DFT results

| Formula | Space group | Case | Functional | Remark | Result |
|---|---|---|---|---|---|
| TaAs | I4_1md, no. 109 | (110) biaxial strain, ε = +1.5% | PET-OMat-S (machine-learned potential) | - | strain energy 8.998 meV atom⁻¹; average in-plane stress (tensile positive) 5.374 GPa |
| ordered Ge0.5Sn0.5O2 | Cmmm, no. 65 | ε_[010] = +3%, uniaxial | SevenNet-l3i5 (machine-learned potential) | - | strain energy 10.17 meV atom⁻¹; uniaxial stress (tension positive) 9.256 GPa |
| Ge3Si2C3 | Pm, no. 6 | ε_biax = +2.4% in the (100) plane, all other strains zero | MACE-MPA-0 (machine-learned potential) | - | strain energy 13.39 meV atom⁻¹; average in-plane stress (tensile positive) 5.934 GPa |
| ordered NbAs0.5P0.5 | Pc, no. 7 | [010] axis strained by +1.5%, remaining dimensions unchanged | CHGNet 0.3.0+D3(BJ) (machine-learned potential) | - | strain energy 3.152 meV atom⁻¹; uniaxial stress (tension positive) 3.847 GPa |
| CoWP | Pnma | +3.6% shear strain between [001] and [100] | PBEsol | - | strain energy 6.788 meV atom⁻¹; shear component of the stress tensor 5.077 GPa |
| Hf2WTaO8 | Cmmm, no. 65 | (001) biaxial strain, ε = -2% | SevenNet-l3i5 (machine-learned potential) | - | strain energy 10.93 meV atom⁻¹; average in-plane stress (tensile positive) -7.025 GPa |
| CaF2-type NiSi2 | - | ε_[111] = +2%, uniaxial | PET-OMAD-S (machine-learned potential) | - | strain energy 1.928 meV atom⁻¹; uniaxial stress (tension positive) 2.473 GPa |
| Nb2O5 | Pmmn, no. 59 | ε_biax = -3% in the (010) plane, all other strains zero | PBEsol | - | strain energy 33.86 meV atom⁻¹; average in-plane stress (tensile positive) -13.86 GPa |
| ordered CuInS0.5Se1.5 | C2, no. 5 | (100) biaxial strain, ε = +1.5% | PET-MAD-S 1.6 (machine-learned potential) | - | strain energy 1.921 meV atom⁻¹; average in-plane stress (tensile positive) 0.813 GPa |
| InS | - | sheet, +6% biaxial strain in its plane | PBE | - | strain energy 47.56 meV atom⁻¹; average in-plane stress (tensile positive) 3.471 N/m |
| ordered In0.5Ga0.5Se0.25Te0.75 | Fmm2, no. 42 | ε_biax = +2.4% in the (001) plane, all other strains zero | PBE | - | strain energy 5.642 meV atom⁻¹; average in-plane stress (tensile positive) 1.236 GPa |
| zinc blende ZnTe | - | (001) biaxial strain, ε = -0.5% | PBEsol | - | strain energy 0.404 meV atom⁻¹; average in-plane stress (tensile positive) -0.341 GPa |
| tetragonal CuMnAs | P4/nmm | +1.5% biaxial strain in the (001) plane | MACE-MPA-0 (machine-learned potential) | - | strain energy 1.399 meV atom⁻¹; average in-plane stress (tensile positive) 1.037 GPa |
| MoS2 | - | sheet, -2.4% biaxial strain in its plane | REBO (force field) | - | strain energy 21.59 meV atom⁻¹; average in-plane stress (tensile positive) -5.222 N/m |
| ordered Pb3P0.5As1.5 | R-3m, no. 166 | (0001) biaxial strain, ε = +1.5% | LAK | doubtful: it includes the strain energy of another functional's geometry | strain energy -5.905 meV atom⁻¹ |
| InPO3 | R3m, no. 160 | ε_[11-20] = -0.75%, uniaxial | rev-vdW-DF2 | - | strain energy 0.327 meV atom⁻¹; uniaxial stress (tension positive) -0.907 GPa |
| Fe2Co3Ni3 | P4mm | +1.5% biaxial strain in the (001) plane | MACE-MPA-0 (machine-learned potential) | - | strain energy 2.833 meV atom⁻¹; average in-plane stress (tensile positive) 2.530 GPa |
| AgCuSe | P4/nmm | +1.5% uniaxial strain along [110], other dimensions held | PET-OMAD-S (machine-learned potential) | - | strain energy 1.183 meV atom⁻¹; uniaxial stress (tension positive) 1.435 GPa |
| Sc2AlN3 | C2/c, no. 15 | (100) biaxial strain, ε = +0.5% | PBEsol | - | strain energy 0.671 meV atom⁻¹; average in-plane stress (tensile positive) 2.581 GPa |
| ordered Hf0.5Zr0.5S2 | P-3m1, no. 164 | (0001) biaxial strain, ε = +1.5% | LDA | - | strain energy 5.049 meV atom⁻¹; average in-plane stress (tensile positive) 2.541 GPa |
| K2SnTe3 | Cmce, no. 64 | (010) biaxial strain, ε = -0.75% | PBE+D3 | - | strain energy 0.450 meV atom⁻¹; average in-plane stress (tensile positive) -0.264 GPa |
| ordered In0.5Ga0.5As0.5Sb0.5 | R3m, no. 160 | ε_biax = +3% in the (0001) plane, all other strains zero | LDA | doubtful | strain energy 17.43 meV atom⁻¹ |
| HfTi3O8 | Pmmm | +0.8% uniaxial strain along [010] | PET-OMAD-S+D3(BJ) (machine-learned potential) | - | strain energy 0.814 meV atom⁻¹; uniaxial stress (tension positive) 3.075 GPa |
| Li2MnV3O8 | P6_3mc, no. 186 | shear strain of +3% between the [1-100] and [0001] directions | MACE-MPA-0 (machine-learned potential) | - | strain energy 0.736 meV atom⁻¹; shear component of the stress tensor 0.728 GPa |